First-principles data

anti-Ruddlesden-Popper Sr4P2O in I4/mmm, No. 139
functional: DFT-PBE
net magnetization: 0.00 μB per atom

Li6Zn5O8 in P1
functional: DFT-r2SCAN
crystallographic density Dx: 4.28 g/cm^3
cohesive energy per atom: 3.85 eV atom⁻¹